When the reaction Ru(tmm)(CO)3* → Ru(CH2C(CH)CH2)(CO)3* + H* on Ru(10-15) precovered with 8.9 O per nm² (1.69 nm² cell, tmm: trimethylenemethane) is calculated with r²SCAN+rVV10//rev-vdW-DF2 (remark: the same calculation in rev-vdW-DF2 missed its lab check on clean surfaces' barriers; the layer has a lower arrangement that the search missed; the layer rearranges into a higher form than its reference, and a lower one may exist; the search may have missed a lower arrangement of the layer; the barrier may be too low, as DFT didn't follow the whole path), the transition-state energy referenced to the vapor-phase reactant is -2.07 eV and the change in apparent activation energy relative to the clean surface, both measured from the gas phase is 2.63 eV.

When the reaction AlH3(N(CH3)3)* → AlH3* + N(CH3)3* on Al-terminated Al3Ta(110) precovered with 17.9 Ta per nm² (1.4 nm² cell) is calculated with r²SCAN+rVV10//rev-vdW-DF2 (remark: the same calculation in rev-vdW-DF2 missed its lab check on clean surfaces' barriers; further bonds break past the saddle), the transition-state energy referenced to the vapor-phase reactant is -3.80 eV and the change in apparent activation energy relative to the clean surface, both measured from the gas phase is -2.67 eV.

When the Co(CH$_2$CHCH$_2$)(CO)$_3$* → Co(CH$_2$CHCH$_2$)(CO)$_2$* + CO* step on a mixed Co/Si-terminated CoSi(100) slab carrying 15.4 co-adsorbed H per nm² (1.56 nm² cell) is calculated with r²SCAN+rVV10//rev-vdW-DF2 (remark: the same calculation in rev-vdW-DF2 missed its lab check on clean surfaces' barriers; the slab's lower magnetic state isn't used), the transition-state energy referenced to the vapor-phase reactant is -0.49 eV.

We ran r²SCAN+rVV10//rev-vdW-DF2 on the reaction RhCl(CO)2* → RhCl(CO)* + CO* on Rh(211) precovered with 7.5 O per nm² (1.07 nm² cell) (remark: the same calculation in rev-vdW-DF2 missed its lab check on clean surfaces' barriers; the barrier may be too high, as the path starts above the reactants' lowest state; the layer rearranges into a higher form than its reference, and a lower one may exist; the slab's lower magnetic state isn't used) and found that its transition-state energy referenced to the vapor-phase reactant is -2.88 eV and its change in apparent activation energy relative to the clean surface, both measured from the gas phase is 1.99 eV.

When the reaction Si2H6* → 2 SiH3* on Ni/Si-terminated NiSi(111) precovered with 1.3 iPr-amd per nm² (1.54 nm² cell, iPr-amd: N,N'-diisopropylacetamidinate) is calculated with optB88-vdW//rev-vdW-DF2 (remark: the same calculation in rev-vdW-DF2 missed its lab check on clean surfaces' barriers; any barrier to entering the layer is left out), the transition-state energy referenced to the vapor-phase reactant is 0.28 eV.

When the reaction Ni(EtCp)2* → Ni(cyclo[C(CHCH3)CHCHCHCH])(EtCp)* + H* on Al/Ni-terminated NiAl(110) precovered with 2.4 (EtCp) per nm² (1.64 nm² cell) is calculated with RPBE//rev-vdW-DF2 (remark: the barrier may be too high, as the path starts above the reactants' lowest state; the layer rearranges into a higher form than its reference, and a lower one may exist; the search may have missed a lower arrangement of the layer), the transition-state energy referenced to the vapor-phase reactant is 3.39 eV and the change in apparent activation energy relative to the clean surface, both measured from the gas phase is 1.99 eV.

When HCOOH(ads) → HCOO(ads) + H(ads) on Mo(110) at a CO precoverage of 10.7 nm⁻² (1.12 nm² cell) is calculated with rev-vdW-DF2 (remark: this method missed its lab check on clean surfaces' barriers; any barrier to entering the layer is left out), the transition-state energy referenced to the vapor-phase reactant is 0.12 eV.

When decomposition of Ti(CH$_3$)Cl$_3$* to TiCl$_3$* + CH$_3$* on C54-structured TiSi$_2$(111) with Si termination and a precoverage of 17.6 H/nm² (1.36 nm² cell) is calculated with r²SCAN+rVV10//rev-vdW-DF2 (remark: the same calculation in rev-vdW-DF2 missed its lab check on clean surfaces' barriers; the layer has a lower arrangement that the search missed; the barrier may be far too high, as the path may not begin at the reactant's lowest pose; the surface itself rearranges; the layer rearranges into a higher form than its reference, and a lower one may exist; the search may have missed a lower arrangement of the layer; may include a further rebuilding of the surface; only an estimate, as no saddle converged), the transition-state energy referenced to the vapor-phase reactant is 0.00 eV and the change in apparent activation energy relative to the clean surface, both measured from the gas phase is 0.93 eV.

We ran r²SCAN+rVV10//rev-vdW-DF2 on CH$_3$CH$_2$I(ads) → C$_2$H$_5$(ads) + I(ads) on Ir(111) at a CH$_2$CHCH$_2$ precoverage of 2.9 nm⁻² (1.03 nm² cell) (remark: the same calculation in rev-vdW-DF2 missed its lab check on clean surfaces' barriers; the program warned about an electronic state; the layer rearranges into a higher form than its reference, and a lower one may exist; any barrier to entering the layer is left out) and found that its transition-state energy referenced to the vapor-phase reactant is -0.54 eV.

We ran optB88-vdW//rev-vdW-DF2 on WOF$_4$* dissociation into WOF$_3$* and F* on the Si-terminated (112) surface of tetragonal WSi$_2$ with 6.4 preadsorbed Cl atoms per nm² (1.24 nm² cell) (remark: the same calculation in rev-vdW-DF2 missed its lab check on clean surfaces' barriers; the layer has a lower arrangement that the search missed; the surface itself rearranges; may include a further rebuilding of the surface) and found that its transition-state energy referenced to the vapor-phase reactant is 0.06 eV.

When the elementary step Si$_2$H$_6$* → SiH$_3$SiH$_2$* + H* on Mo$_3$Si(110) (Si termination) with N(CH$_3$)$_2$ pre-adsorbed at 3.7 per nm² (1.35 nm² cell) is calculated with RPBE//rev-vdW-DF2 (remark: the saddle has no imaginary mode on a rigid slab; the layer rearranges into a higher form than its reference, and a lower one may exist; the search may have missed a lower arrangement of the layer), the transition-state energy referenced to the vapor-phase reactant is -0.21 eV and the change in apparent activation energy relative to the clean surface, both measured from the gas phase is 0.40 eV.

We ran optB88-vdW//rev-vdW-DF2 on the reaction AlH3(N(CH3)3)* → AlH3* + N(CH3)3* on Al/Cu-terminated θ-CuAl2(101) (remark: the same calculation in rev-vdW-DF2 missed its lab check; the barrier may be far too high, as the path may not begin at the reactant's lowest pose; it probably has a faster way to split) and found that its transition-state energy referenced to the vapor-phase reactant is -0.54 eV.

We ran r²SCAN+rVV10//rev-vdW-DF2 on the reaction AlH(CH3)2* → AlH(CH3)* + CH3* on Al/Ir-terminated IrAl(110) precovered with 7.8 CH3 per nm² (1.02 nm² cell) (remark: the same calculation in rev-vdW-DF2 missed its lab check on clean surfaces' barriers; the saddle has no imaginary mode on a rigid slab; the surface itself rearranges; the layer rearranges into a higher form than its reference, and a lower one may exist; any barrier to entering the layer is left out) and found that its transition-state energy referenced to the vapor-phase reactant is 1.05 eV.

When the reaction Al(C2H5)3* → Al(C2H5)2* + C2H5* on Al/Sc-terminated Al3Sc(111) precovered with 2.5 (MeCp) per nm² (2.03 nm² cell) is calculated with RPBE//rev-vdW-DF2 (remark: the layer rearranges into a higher form than its reference, and a lower one may exist; may include a further rebuilding of the surface; any barrier to entering the layer is left out), the transition-state energy referenced to the vapor-phase reactant is 2.48 eV.

We ran rev-vdW-DF2 on the reaction RhCl(CO)2* → RhCl(CO)* + CO* on Si-terminated MnP-type RhSi(011) (axes b < a < c) precovered with 7.6 Cl per nm² (1.58 nm² cell) (remark: this method missed its lab check on clean surfaces' barriers; the layer rearranges into a higher form than its reference, and a lower one may exist; any barrier to entering the layer is left out) and found that its transition-state energy referenced to the vapor-phase reactant is -1.46 eV.

We ran RPBE//rev-vdW-DF2 on the reaction RuCl4* → RuCl3* + Cl* on Ru/Si-terminated CsCl-type RuSi(110) precovered with 6.2 Cl per nm² (0.97 nm² cell) (remark: the saddle has no imaginary mode on a rigid slab; the surface itself rearranges; the layer rearranges into a higher form than its reference, and a lower one may exist; the search may have missed a lower arrangement of the layer; any barrier to entering the layer is left out; the top lies below the separated reactants or products) and found that its transition-state energy referenced to the vapor-phase reactant is 0.67 eV.